At the MACE-MPA-0 (machine-learned potential) level, CsBaP (P4/nmm) shows a bulk modulus B0 of 16 GPa.